Simulation summary

Meep, on r2SCAN predicts that La8Mg2N9 [R-3m] has a polarization extinction ratio (PER) of the wire grid at 193 nm of 37.3 dB and a wire grid polarizer transmission (193 nm) of 26 %. HSE06 predicts that LiMg3Be7BN8 [P3m1] has a net magnetization of 0.00 μ_B/atom. r²SCAN gives Mn3N (11-21) [P6_322] a specific surface energy of 1.58 J/m2. Boltzmann equation in r2SCAN+U gives V2LiKSi4O12 [C2/m] (temperature: 300) a mean fractional phonon linewidth ⟨Γ/ω⟩ at T = 300 K from r²SCAN+U of 1.7 % and a relative contribution of phonon coherences to the lattice thermal conductivity at 300 K (BTE, r2SCAN+U) of 8.40 %. an optimally tuned hybrid with spin-orbit coupling gives GaLaN2 [P2_12_12_1] a theoretical band-gap energy of 3.08 eV. Boltzmann equation in r2SCAN gives Ga2In6Sr3BaGe15 [R3] (temperature: 300) a ratio of largest to smallest principal lattice thermal conductivity at 300 K from the phonon Boltzmann equation at the r²SCAN level of 1.00, a mean phonon Γ/ω at 300 K (r2SCAN BTE) of 3.84 % and a proportion of κL due to wave-like phonon tunnelling at 300 K (Boltzmann equation, r2SCAN) of 51.69 %. PBEsol gives IrZrCa2Sr3 [P4/nmm] a net magnetization of 0.00 μ_B/atom. G0W0@r2SCAN gives Nb4MgK2O8 [R-3m] (gap: G0W0) a theoretical lowest direct QP bandgap (G0W0, before subtracting the exciton binding energy) of 2.47 eV. a learned potential, on a structure that the potential relaxed and DFT didn't predicts that PdRh2Li2 [P6_3/mmc] has a MLIP-relaxed volume (no DFT relaxation) of 13.42 Å³ per atom, a MLIP formation energy (MLIP-relaxed structure, no DFT relaxation) of -0.133 eV per atom and an energy relative to competing phases from a machine-learning potential, on a geometry optimized with the potential but not with DFT of 88 meV atom⁻¹. r²SCAN predicts that TaAlBa2O6 [Fm-3m] (temperature: 300, grain: 20) has a r2SCAN Boltzmann-transport lattice thermal conductivity κl along the best-conducting direction at 300 K of 8.94 W/m·K, an average LTC at 300 K excluding isotope scattering, from r2SCAN Boltzmann transport calculations of 8.98 W/m·K, a 4ph scattering rate Γ_4ph normalised by the total rate for heat-carrying modes at 300 K (BTE with r2SCAN force constants) of 4.0 %, a r2SCAN BTE mean free path Λ50 at 50% thermal conductivity accumulation at 300 K of 55.1 nm, a κph,a (300 K, r2SCAN BTE) of 8.94 W/m·K and a b-axis κl at T = 300 K obtained by solving the BTE with the r²SCAN functional of 8.94 W/m·K. r²SCAN gives Sb2Te5 [R-3m] a transport spin polarization (negative if minority spins dominate) of 0.00 %, a min. plasma freq. over all directions of 7.12 eV, a maximum directional plasma frequency ωp,max of 10.19 eV, a resistivity–mean free path product of 8.6 10⁻¹⁶ Ω m², a ρλ along the best axis of 6.0 10⁻¹⁶ Ω m² and a ρ0λ along the worst transport axis of 10.9 10⁻¹⁶ Ω m². PBEsol, with the gap widened to HSE06's predicts that MgAgAs-type NiLuSb (carriers: holes) has an optical dielectric constant ε∞ with the gap opened to match HSE06 of 18.0 and an ε_static (Eg widened to the HSE06 value) of 21.0. r²SCAN predicts that the (01-11) surface of CuPd2Ir3O6 [P-3m1] has a specific surface energy of 1.31 J/m2. HSE06 predicts that stannite ZnCu2SiTe4 has a theoretical band-gap energy of 1.12 eV. In the lab, ZnCu2SiTe4 (I-42m) shows a band gap of 1.47 eV (stannite, 300 K, direct). r²SCAN gives WC [Fm-3m] a formation energy per atom of 0.32 eV per atom. Measurements on WC (hexagonal, P-6m2) find a formation enthalpy of -9.1 kcal/mol. r2SCAN+U predicts that Mg6ZnVO8 [P4/mmm] has a maximum magnetic moment on an individual atom of 2.21 μ_B, a magnetic polarization J of 0.00 T and a FM stabilisation energy against the most favourable competing order of -60 meV per magnetic atom. r²SCAN gives Hf8C5 [R-3m] a V/N of 15.2 Å³ per atom. r²SCAN gives Pt3Pd2Se5 [P-43m] a net magnetization of 0.00 μ_B/atom. r2SCAN+rVV10 gives CdHg2MgSe4 [I-42m] a bulk modulus B of 52 GPa. r²SCAN gives Ru7LiN (010) [Imm2] an E_vac − EF of 1.38 eV. PET-OMat, anharmonic (SCPH), on a structure that the potential relaxed and DFT didn't gives Au3CuTi [Cm] (temperature: 300) a static frequency of the softest supercell mode at 300 K from SCPH with an MLIP of 29 cm⁻¹, a SCPH static frequency of the lowest cell-doubling phonon at 300 K with an MLIP of 49 cm⁻¹, an anharmonicity measure σ including zero-point motion at 300 K from SCPH with a machine-learned potential of 0.23, a SCPH phonon free energy at 300 K using a machine learning interatomic potential of -45.6 meV atom⁻¹, a SCPH stabilisation temperature with a machine-learned force field of 0.0 K and a lattice anharmonicity σ at 300 K (SCPH with a machine-learned force field, zero-point effects omitted) of 0.23. r²SCAN gives α-PbO2-type GeO2 (001) a specific surface energy of 1.53 J/m2. spin-polarised G0W0@r2SCAN predicts that orthorhombic MnCaO3 (start: r²SCAN) has a G0W0 quasiparticle energy of the lowest unoccupied d level measured from EC (r2SCAN start) of 0.00 eV. r²SCAN gives Co3P [Pnma] a net magnetization of 0.88 μ_B/atom.